Computed values

Crystal & Symmetry & System & Method & Remark & Result \\
\hline
orthorhombic LaYGa2O6 & Pmc21 & - & r2SCAN & - & low-frequency dielectric constant 22.3 \\
monoclinic BaGa2As2 & P21/c & temperature: 300 K & r2SCAN+rVV10 & - & force from third-order IFCs as % of that from second-order IFCs at classical thermal displacements 20; percentage contribution of four-phonon processes to the scattering of heat-carrying phonons 5; tunnelling contribution as a percentage of thermal conductivity 6 \\
La2CuAlS5 & Cmc21 & - & r2SCAN & signs depend on the cell's orientation & electro-optic tensor element r33 1.78 pm/V; electro-optic tensor element r23 1.25 pm/V; electro-optic tensor element r13 -0.97 pm/V; electro-optic tensor element r42 0.32 pm/V; electro-optic tensor element r51 0.16 pm/V \\
tetragonal ZrOS & P4/nmm & - & HSE06 & - & optical dielectric constant 8.53; refraction index 2.92; double refraction 0.083; reflectance in the transparent region below the gap 0.240; optical polarizability 7.06 Å³ per formula unit \\
rhombohedral InSbSe2 & R-3m & conduction-band electrons & HSE06 + SOC & - & S (900 K, doping 1e+18 cm⁻³) 28 μV K⁻¹; S (900 K, doping 1e+19 cm⁻³) 21 μV K⁻¹; S (900 K, doping 1e+20 cm⁻³) -44 μV K⁻¹; S (900 K, doping 1e+21 cm⁻³) -87 μV K⁻¹ \\
rhombohedral Sr5Al9 & R-3m & - & r2SCAN & - & ħω_p 3.2 eV; Fermi velocity v_F (rms) 0.50 ×10⁶ m/s; Allen–Dynes logarithmically averaged phonon energy 20 meV; Allen–Dynes root-mean-square phonon frequency ω_2 23 meV; Eliashberg function moment 2∫ω α²F(ω) dω 180 meV²; λ-weighted median phonon energy 22 meV \\
orthorhombic TaNiS5 & Cmcm & - & r2SCAN+rVV10 & - & highest lattice vibrational frequency 368 cm-1; ⟨ω_ph⟩ 239 cm-1; Debye temperature from the first moment of the phonon density of states 459 K; width of the widest forbidden frequency range between phonon bands 0 cm-1; zero-point vibrational energy (ZPVE) 44.5 meV per atom; heat capacity per unit mass at constant volume and 298 K 0.387 kJ/(kg K) \\
cubic ScRh3C & Pm-3m & p-type carriers & r2SCAN + SOC & The undoped crystal's own electrons and holes change the coefficient by 10 μV/K or more up to 10²⁰ per cm³ at 300 K, up to 10²¹ at 600 K and up to 10²¹ at 900 K, and the second set's often at heavier doping and lower temperature too. Those values hang on the overlap, and on giving electrons and holes the same relaxation time. r2SCAN can close a real gap. HSE06 gives these bands no gap & S (600 K, doping 1e+18 cm⁻³) 34 μV K⁻¹; S (600 K, doping 1e+19 cm⁻³) 35 μV K⁻¹; S (600 K, doping 1e+20 cm⁻³) 53 μV K⁻¹; S (600 K, doping 1e+21 cm⁻³) 124 μV K⁻¹ \\